## Mg2Rh3Ir3B4 [Pm]
r2SCAN meta-GGA results
Rh 4d contribution to N(EF) in states per eV per Rh atom: 0.23
Ir 5d contribution to N(EF) in states per eV per Ir atom: 0.22
B 2p contribution to N(EF) in states per eV per B atom: 0.080

## Hf3Ir6Si5 [Pmmn, no. 59]
r2SCAN meta-GGA results
Hf 5d contribution to N(EF) in states per eV per Hf atom: 0.36
Ir 5d contribution to N(EF) in states per eV per Ir atom: 0.23
Si 3p contribution to N(EF) in states per eV per Si atom: 0.13

## MgIn9Bi2 [P4/mmm]
r2SCAN meta-GGA results
In 5s contribution to N(EF) in states per eV per In atom: 0.13
In 5p contribution to N(EF) in states per eV per In atom: 0.30
Bi 6s contribution to N(EF) in states per eV per Bi atom: 0.047
Bi 6p contribution to N(EF) in states per eV per Bi atom: 0.56

## Y3Sc5 [Pmm2]
r2SCAN meta-GGA results
Y 4d contribution to N(EF) in states per eV per Y atom: 0.87
Sc 3d contribution to N(EF) in states per eV per Sc atom: 0.78

## Ba2CuZn [Amm2, no. 38]
r2SCAN meta-GGA results
Ba 5d contribution to N(EF) in states per eV per Ba atom: 1.00
Cu 3d contribution to N(EF) in states per eV per Cu atom: 0.051
Zn 3d contribution to N(EF) in states per eV per Zn atom: 0.006

## MgNbPd4 [C2/m]
r2SCAN meta-GGA results
Nb 4d contribution to N(EF) in states per eV per Nb atom: 1.19
Pd 4d contribution to N(EF) in states per eV per Pd atom: 0.27

## L21 Co2FeAl
r2SCAN meta-GGA results
Co 3d contribution to N(EF) in states per eV per Co atom: 0.23
Fe 3d contribution to N(EF) in states per eV per Fe atom: 0.092
Al 3p contribution to N(EF) in states per eV per Al atom: 0.20

## Ba2PdCu3Sb4 [P-4m2, no. 115]
r2SCAN meta-GGA results
Ba 5d contribution to N(EF) in states per eV per Ba atom: 0.27
Pd 4d contribution to N(EF) in states per eV per Pd atom: 0.44
Cu 3d contribution to N(EF) in states per eV per Cu atom: 0.14
Sb 5s contribution to N(EF) in states per eV per Sb atom: 0.037
Sb 5p contribution to N(EF) in states per eV per Sb atom: 0.52

## YZrPt [Pnma, no. 62]
r2SCAN meta-GGA results
Y 4d contribution to N(EF) in states per eV per Y atom: 0.83
Zr 4d contribution to N(EF) in states per eV per Zr atom: 0.89
Pt 5d contribution to N(EF) in states per eV per Pt atom: 0.16

## Rh2InSn [I4/mmm]
r2SCAN meta-GGA results
Rh 4d contribution to N(EF) in states per eV per Rh atom: 0.53
In 5s contribution to N(EF) in states per eV per In atom: 0.080
In 5p contribution to N(EF) in states per eV per In atom: 0.18
Sn 5s contribution to N(EF) in states per eV per Sn atom: 0.11
Sn 5p contribution to N(EF) in states per eV per Sn atom: 0.21

## Zr4SnS8 [R-3m, no. 166]
r2SCAN meta-GGA results
Zr 4d contribution to N(EF) in states per eV per Zr atom: 0.97
Sn 5s contribution to N(EF) in states per eV per Sn atom: 0.037
Sn 5p contribution to N(EF) in states per eV per Sn atom: 0.075
S 3p contribution to N(EF) in states per eV per S atom: 0.11

## Pd5SbSe [P4/mmm, no. 123]
r2SCAN meta-GGA results
Pd 4d contribution to N(EF) in states per eV per Pd atom: 0.51
Sb 5s contribution to N(EF) in states per eV per Sb atom: 0.20
Sb 5p contribution to N(EF) in states per eV per Sb atom: 0.64
Se 4p contribution to N(EF) in states per eV per Se atom: 0.58

## Sr2PtAu [Amm2]
r2SCAN meta-GGA results
Sr 4d contribution to N(EF) in states per eV per Sr atom: 0.37
Pt 5d contribution to N(EF) in states per eV per Pt atom: 0.12
Au 5d contribution to N(EF) in states per eV per Au atom: 0.031

## In3Te [P6_3/mmc, no. 194]
r²SCAN+rVV10 results
In 5s contribution to N(EF) in states per eV per In atom: 0.092
In 5p contribution to N(EF) in states per eV per In atom: 0.29
Te 5s contribution to N(EF) in states per eV per Te atom: 0.047
Te 5p contribution to N(EF) in states per eV per Te atom: 0.29

## SrPtAl [Pbcm, no. 57]
r2SCAN meta-GGA results
Sr 4d contribution to N(EF) in states per eV per Sr atom: 0.43
Pt 5d contribution to N(EF) in states per eV per Pt atom: 0.12
Al 3p contribution to N(EF) in states per eV per Al atom: 0.38

## Y4NiGa12 [Im-3m, no. 229]
r2SCAN meta-GGA results
Y 4d contribution to N(EF) in states per eV per Y atom: 0.20
Ni 3d contribution to N(EF) in states per eV per Ni atom: 0.16
Ga 4s contribution to N(EF) in states per eV per Ga atom: 0.049
Ga 4p contribution to N(EF) in states per eV per Ga atom: 0.10